Computed values

Compound & Symmetry & Theory & Calculated minimum direct band gap [eV] & ρ$_{calc}$ [g/cm^3] & Energy above the convex hull of competing phases [meV per atom] \\
\hline
monoclinic CF$_7$N & Cm & HSE06+D3 & 9.41 & 1.83 & 1 \\